Within PET-MAD-S 1.6 (machine-learned potential), InZn (space group Pmmn, No. 59) is found to have a volume of 20.7 A^3/atom.
Cu3Ir4 (space group R3, No. 146) (at 20 GPa) was studied in SCAN+rVV10, where its volume equals 12.0 A^3/atom.